First-principles data

r2SCAN+rVV10 run on vacancy-ordered double perovskite Cs2HfBr6 finished: average Bader volume per Cs atom = 37.2 Å3, average Bader volume per Hf atom = 12.4 Å3, average Bader volume per Br atom = 37.4 Å3